r2SCAN predicts that an O atom (bonded to 2 Ga and 1 Zn; 3.00 Å from the defect) at an O vacancy holding two H (charge +2; as one H on metal and a hydroxyl; the missing O was bonded to 2 Ga and 1 Zn; nearest metals Ga at 1.7 Å, Ga at 1.9 Å, In at 4.0 Å, Ga at 4.0 Å and Zn at 4.2 Å) in low-density amorphous structure of InGaZnO$_4$ at 5.24 grams per cubic centimetre (remark: not checked against measurements; a learned potential made the glass; without the cell's charged background, about 0.2 eV higher per unit of positive charge; with the core hole its sign may differ) has an initial-state O 1s core-level shift (CLS) from the mean O binding energy in the defect-free film of 0.15 eV and an O 1s BE shift (initial state only, same atom, defective minus pristine) of 0.17 eV. r²SCAN+rVV10 gives the band of the antisymmetric deformation of CH3 bonded to Si (mixed with the antisymmetric deformation of CH3 bonded to N; 4 modes per cell) at the reacting site after the step O-H* + SiMe2(NMe2)2 → O-SiMe2(NMe2)* + HNMe2 on hydroxyl-covered (0001) face of alpha-Al$_2$O$_3$ with 15.3 bridged OH groups/nm² (supercell cross-section 1.4 nm²) (remark: not checked against measurements; the product may have lower forms) an out-of-plane IR intensity per cell of 0.2 km/mol. rev-vdW-DF2//r²SCAN+rVV10 predicts that AlMe2Cl adsorbed on Si(111), with one CH3 on each top Si atom (coverage 0.87 per nm², intact) (remark: not checked against measurements; counts from the monomer, though the vapour can be largely dimers) has a binding energy to the surface (negative if bound) of -0.41 eV. rev-vdW-DF2 predicts that W(CO)$_6$ on unpassivated, bare Ru(0001) (molecularly adsorbed at 0.99 per nm²) (remark: the same calculation in r2SCAN+rVV10 missed its lab check; at best metastable, as a reacted form is lower in r2SCAN+rVV10) has a binding energy to the surface (negative if bound) of -3.36 eV.